DFT results

crystal; case; theory; remark; result
single gas-phase pair of neutral Cr and Pt atoms; lowest state identified, atoms colliding head-on, vs. initial relative kinetic energy; scalar-relativistic CCSD(T); not checked against measurements; "distance of closest approach (at 300 eV) 0.857 Å; distance of closest approach (at 1000 eV) 0.643 Å; distance of closest approach (at 3000 eV) 0.4631 Å"
single gas-phase pair of neutral S and W atoms; lowest state identified, atoms colliding head-on, vs. initial relative kinetic energy; scalar-relativistic PBE0; "not checked against measurements; lacks spin-orbit coupling, which matters here"; "distance of closest approach (at 1 eV) 1.647 Å; distance of closest approach (at 3 eV) 1.597 Å; distance of closest approach (at 10 eV) 1.479 Å; distance of closest approach (at 30 eV) 1.301 Å; distance of closest approach (at 100 eV) 1.048 Å; distance of closest approach (at 300 eV) 0.815 Å"
single gas-phase pair of neutral Mn and Re atoms; lowest state identified, atoms colliding head-on, vs. initial relative kinetic energy; scalar-relativistic PBE0; not checked against measurements; "distance of closest approach (at 300 eV) 0.842 Å; distance of closest approach (at 1000 eV) 0.637 Å; distance of closest approach (at 3000 eV) 0.4607 Å"
single gas-phase pair of neutral Tc and Pt atoms; lowest state identified, atoms colliding head-on, vs. initial relative kinetic energy; scalar-relativistic PBE0; "not checked against measurements; lacks spin-orbit coupling, which matters here"; "distance of closest approach (at 1 eV) 1.814 Å; distance of closest approach (at 3 eV) 1.749 Å; distance of closest approach (at 10 eV) 1.605 Å; distance of closest approach (at 30 eV) 1.414 Å; distance of closest approach (at 100 eV) 1.181 Å"
single gas-phase pair of neutral Mn and Fe atoms; lowest state identified, atoms colliding head-on, vs. initial relative kinetic energy; scalar-relativistic Hartree-Fock; not checked against measurements; "distance of closest approach (at 3 eV) 2.069 Å; distance of closest approach (at 10 eV) 1.603 Å; distance of closest approach (at 30 eV) 1.212 Å; distance of closest approach (at 100 eV) 0.912 Å; distance of closest approach (at 300 eV) 0.700 Å; distance of closest approach (at 1000 eV) 0.513 Å"
an isolated pair of neutral Mg and Cd atoms; lowest electronic state found, head-on collision, by centre-of-mass energy; scalar-relativistic MP2; not checked against measurements; "distance of closest approach (at 1 eV) 2.340 Å; distance of closest approach (at 3 eV) 1.999 Å; distance of closest approach (at 10 eV) 1.613 Å; distance of closest approach (at 30 eV) 1.295 Å; distance of closest approach (at 100 eV) 1.008 Å; distance of closest approach (at 300 eV) 0.757 Å"
single gas-phase pair of neutral Ni and Sn atoms; lowest state identified, atoms colliding head-on, vs. initial relative kinetic energy; scalar-relativistic CCSD(T); "not checked against measurements; a point of its curve is missing"; distance of closest approach (at 30 eV) 1.352 Å
single gas-phase pair of neutral Cr and Hg atoms; lowest state identified, atoms colliding head-on, vs. initial relative kinetic energy; scalar-relativistic Hartree-Fock; not checked against measurements; "distance of closest approach (at 1000 eV) 0.652 Å; distance of closest approach (at 3000 eV) 0.4685 Å"
an isolated pair of neutral Ti and Zr atoms; lowest electronic state found, head-on collision, by centre-of-mass energy; scalar-relativistic MP2; "not checked against measurements; far from CCSD(T), as second order isn't enough"; "distance of closest approach (at 10 eV) 1.430 Å; distance of closest approach (at 30 eV) 1.261 Å"
an isolated pair of neutral K and As atoms; lowest electronic state found, head-on collision, by centre-of-mass energy; scalar-relativistic MP2; not checked against measurements; "distance of closest approach (at 1 eV) 2.247 Å; distance of closest approach (at 3 eV) 1.982 Å; distance of closest approach (at 10 eV) 1.614 Å; distance of closest approach (at 30 eV) 1.323 Å; distance of closest approach (at 100 eV) 1.029 Å; distance of closest approach (at 300 eV) 0.761 Å"
single gas-phase pair of neutral Li and In atoms; lowest state identified, atoms colliding head-on, vs. initial relative kinetic energy; scalar-relativistic r²SCAN; not checked against measurements; "distance of closest approach (at 1000 eV) 0.330 Å; distance of closest approach (at 3000 eV) 0.1976 Å"
single gas-phase pair of neutral Al and Ar atoms; lowest state identified, atoms colliding head-on, vs. initial relative kinetic energy; scalar-relativistic CCSD(T); not checked against measurements; distance of closest approach (at 1000 eV) 0.4202 Å
single gas-phase pair of neutral H and Fe atoms; lowest state identified, atoms colliding head-on, vs. initial relative kinetic energy; scalar-relativistic Hartree-Fock; not checked against measurements; "distance of closest approach (at 1000 eV) 0.1528 Å; distance of closest approach (at 3000 eV) 0.0750 Å"
an isolated pair of neutral Cl and Ru atoms; lowest electronic state found, head-on collision, by centre-of-mass energy; scalar-relativistic PBE0; not checked against measurements; "distance of closest approach (at 1 eV) 1.680 Å; distance of closest approach (at 3 eV) 1.614 Å; distance of closest approach (at 10 eV) 1.466 Å; distance of closest approach (at 30 eV) 1.261 Å; distance of closest approach (at 100 eV) 1.011 Å; distance of closest approach (at 300 eV) 0.793 Å"
single gas-phase pair of neutral As and Cs atoms; lowest state identified, atoms colliding head-on, vs. initial relative kinetic energy; scalar-relativistic PBE0; not checked against measurements; "distance of closest approach (at 1 eV) 2.279 Å; distance of closest approach (at 3 eV) 2.058 Å; distance of closest approach (at 10 eV) 1.786 Å; distance of closest approach (at 30 eV) 1.514 Å; distance of closest approach (at 100 eV) 1.199 Å; distance of closest approach (at 300 eV) 0.924 Å"
single gas-phase pair of neutral Ru and I atoms; lowest state identified, atoms colliding head-on, vs. initial relative kinetic energy; scalar-relativistic r²SCAN; not checked against measurements; "distance of closest approach (at 1000 eV) 0.715 Å; distance of closest approach (at 3000 eV) 0.515 Å"